Calculated properties

| Crystal | Symmetry | Functional | Efficiency of one zone of a flat lens at a wavelength of 532 nm [%] |
|---|---|---|---|
| LiLa₃Y₃Al₃Se₁₄ | P3, No. 143 | Meep, on r2SCAN+rVV10 with the gap of HSE06 | 79 |
| Ti2NbO5N | P21/c | Meep, on r2SCAN with the gap of HSE06 | 75 |
| K2NiF4-type Sr₂TiO₄ | - | Meep, on r2SCAN with the gap of HSE06 | 33 |
| YAlSe2S | Pnma | Meep, on r2SCAN+rVV10 with the gap of HSE06 | 79 |